Calculated properties

[HSE06 on r2SCAN+rVV10 geometries] planar-constrained hexagonal h-BeO with 50% of the cations replaced by Mg, unstressed, disorder represented by a single Be₂₄Mg₂₄O₄₈ quasirandom cell (remark: not checked against measurements): highest filled level relative to the wurtzite phase's (aligned at the anions) = 0.65 eV, lowest empty level relative to the wurtzite phase's (aligned at the anions) = -0.23 eV
[HSE06 on r2SCAN+rVV10 geometries] rock salt AlN with Sr on 12.5% of the cation sites and Hf on 12.5% of the cation sites, stress-free, one quasi-random Al36Sr6Hf6N48 cell (remark: not checked against measurements): highest filled level relative to the wurtzite phase's (aligned at the anions) = -0.57 eV, lowest empty level relative to the wurtzite phase's (aligned at the anions) = 0.21 eV